DFT results

Crystal; Space group; Theory; Electron effective mass m* [m_0]
strontium samarium protactinium oxide (Sr2SmPaO6); P21/c; DFT (r2SCAN); 28.00
CaMo2O2(PO4)2; C2/c; r2SCAN+U; 1.50